{"formula": "SiH2I2 on mono-F-terminated Si(100)-(2×1), both dimer atoms carrying one F each", "case": "coverage 0.85 per nm², reacted: split into SiH2FI (with F from the surface, unbound) and I (on Si), 1 I-Si bond opened", "xc": "HSE06-D3//r2SCAN+rVV10", "remark": "not checked against measurements; other products may be lower", "ΔE_ads, reactive, from the gas phase (exothermic < 0) [eV]": -1.04}